First-principles data

| Crystal | Case | Functional | Remark | log10 of that cell's dilute-gas permeability in mol/(m s Pa) at 25 °C | log10 of that cell's dilute-gas permeability in mol/(m s Pa) at 200 °C | log10 of that cell's dilute-gas permeability in mol/(m s Pa) at 400 °C | log10 of that cell's dilute-gas permeability in mol/(m s Pa) at 900 °C |
|---|---|---|---|---|---|---|---|
| glassy SiO2 | one triplet O2 molecule, at the bottleneck of one simulation cell, in a ring of 7 Si and 7 O, centered 2.25 Å from the nearest atom of the unperturbed glass, shortest O–O contact 2.52 Å | transition-state theory on r²SCAN+rVV10 | not checked against measurements; a learned potential made the glass; the search can miss sites where the gas takes an electron or reacts; uncertain by an order of magnitude or more | -23.9 | -20.8 | -19.1 | -17.3 |